Simulation summary

Co₂HfIn₂Pd₂Ti (space group No. 99), periodic 1/1 multilayer | DFT (r2SCAN) | computed band gap Eg 0.00 eV